Within PBEsol + transition-state theory with r²SCAN vibrations, hexagonal Al3Y (P63/mmc) (Y excess of 0.2 at.%) (remark: the same calculation in r2SCAN missed its lab check on diffusion in compounds; a lower path may exist) is found to have an activation energy for net-transport (non-tracer) diffusion of Y along the c axis at 300 °C of 1.42 eV, a log10 D_Y (cm²/s) at 100 °C, ∥ c, net transport, not tracer of -23.8, a log10 D_Y (cm²/s) at 300 °C, ∥ c, net transport, not tracer of -17.1 and a log10 D_Y (cm²/s) at 400 °C, ∥ c, net transport, not tracer of -15.3.
Within HSE06 on r²SCAN geometries, an O atom (neighbours Ga at 1.83 Å (which has 4 O), Zn at 2.07 Å (4 O), Zn at 2.07 Å (4 O), Zn at 2.08 Å (3 O); 3.25 Å from the defect) at an O vacancy (charge +1; the missing O was bonded to 2 Ga and 1 Zn; nearest metals Ga at 1.5 Å, Ga at 2.0 Å, Zn at 2.1 Å, Ga at 3.3 Å and Ga at 3.4 Å) in amorphous GaZnO_x (Ga/Zn = 1/1) (remark: not checked against measurements; a learned potential made the glass; this form is never the stable one in HSE06) is found to have a one-third of the trace of the ¹⁷O hyperfine tensor of -33.6 MHz, a ¹⁷O HFC tensor principal value of least magnitude of -23.7 MHz, a ¹⁷O hyperfine coupling Ayy (intermediate-magnitude principal value) of -23.8 MHz and an oxygen-17 principal hyperfine parameter A of largest magnitude of -53.4 MHz.
Within LAK on r²SCAN geometries, an In atom (bonded to 5 O at 2.07 to 2.20 Å) in amorphous In-Ga-Zn oxide (In:Ga:Zn = 3:1:1) (defect-free, quenched sample 1) (remark: such values missed their lab check, which had only other elements; a learned potential made the glass) is found to have a ¹¹⁵In C_Q of 198 MHz.
One Xe atom in amorphous hydrogenated silicon carbide (a-SiC:H) containing 42 at.% hydrogen (Si40C44H60 model) (at the bottleneck of one cell, in a ring of 10 Si and 10 C atoms, centered 1.31 Å from the nearest atom of the unperturbed glass, shortest contact Xe–H 2.27 Å) was studied in r²SCAN+rVV10 (remark: not checked against measurements; the glass is a bond-switching model), where its gas permeation barrier, taken as the maximum insertion energy along the easiest path through the glass with respect to the free gas equals 3.67 eV, its diffusion activation energy ED (maximum along the most favourable pathway through the glass, measured from the most stable site) equals 4.07 eV and its permeation-barrier zero-point correction ΔE_ZPE equals 0.02 eV.